Compound	Space group	System	Method	Remark	Result
ordered Mg0.75Zn0.25Pt	I4/mmm, #139	-	DFT-r2SCAN	-	lowest optical phonon at the zone centre (negative if imaginary) 77.83 cm⁻¹
Ti7Cr	Cmmm, #65	-	DFT-r2SCAN	-	lowest optical phonon at the zone centre (negative if imaginary) 29.88 cm⁻¹
Ti2MoPt	Fm-3m, #225	-	DFT-PBEsol	-	lowest optical phonon at the zone centre (negative if imaginary) 185.8 cm⁻¹
La2Au3Cu	Pmm2, #25	-	MACE-MPA-0 (machine-learned potential)	-	lowest optical phonon at the zone centre (negative if imaginary) 38.03 cm⁻¹
Mg4LaAg	P4/mmm, #123	-	DFT-PBEsol	-	lowest optical phonon at the zone centre (negative if imaginary) 63.82 cm⁻¹
KMgCuS2	P2/c, #13	-	DFT-HSE06	-	lowest optical phonon at the zone centre (negative if imaginary) 50.67 cm⁻¹
chalcopyrite CdSnSb2	-	+1.2% isotropic strain within the (100) plane	PET-MAD-S 1.6+D3(BJ) (machine-learned potential)	-	lowest optical phonon at the zone centre (negative if imaginary) 39.95 cm⁻¹
NbO	Pm-3m	-	DFT (LDA)	-	lowest optical phonon at the zone centre (negative if imaginary) 172.5 cm⁻¹
Ti2Sn	P6_3/mmc, #194	+1.5% isotropic strain within the (0001) plane	PET-OMat-S (machine-learned potential)	-	lowest optical phonon at the zone centre (negative if imaginary) 57.46 cm⁻¹
CoPdCu2In	P3m1, #156	-	PET-OMat-S (machine-learned potential)	not the ground state	lowest optical phonon at the zone centre (negative if imaginary) 73.92 cm⁻¹
Mg5PdZn	P4/mmm	-	DFT-PBEsol	-	lowest optical phonon at the zone centre (negative if imaginary) 93.37 cm⁻¹
CaMgC4	Cmmm	-	DFT-r2SCAN	-	lowest optical phonon at the zone centre (negative if imaginary) -139.3 cm⁻¹; mean electronic relative permittivity 3.639; long-wavelength refractive index (mean over directions) 1.908